1. Mg₂CdTeSe₂ (space group Cc): HSE06 computed electronic band gap 2.60 eV
2. double perovskite Sr₂CaIrO₆: r2SCAN O₂ release energy 3.20 eV per molecule, weight fraction released as O₂ in the first step 5.3 %
3. Zr₃GeSi (space group Cmmm), (131) face: r2SCAN work function Φ 3.73 eV
4. monoclinic dysprosium sesquioxide (space group C2/m): r2SCAN (remark: 4f moments left out) total magnetic moment per atom 0.00 μB/atom
5. Sr₇SnW₁₆O₄₈ (space group Cm): r2SCAN+U density ρ 7.13 g/cm^3, energy relative to competing phases 85 meV per atom
6. YPdAg2 (space group I4/mmm), (110) surface: r2SCAN specific surface energy 1.28 J m⁻²
7. Ti₅VRh₆ (space group Immm), neutral rhodium vacancy, under rhodium-rich conditions: LDA formation energy E_f 2.69 eV
8. TiCr₃Ge₂C₂ (space group P3m1): PBEsol E_f -0.35 eV/atom
9. Cu₁₆Al₁₆TeSe₁₆S₁₅ (space group C2), (211̄) face: r2SCAN specific surface energy 0.58 J m⁻²
10. zircon-type lutetium orthoarsenate: HSE06 computed E_g^dir 6.03 eV, computed E_g (with SOC) 6.03 eV, density ρ 6.86 g/cm^3, energy relative to competing phases -185 meV per atom
11. PdIrO4 (space group P2/m), (10-1) surface: r2SCAN work function Φ 6.90 eV
12. Sc₄SiSe₃ (space group I4/mmm): r2SCAN average volume per atom 20.4 A^3/atom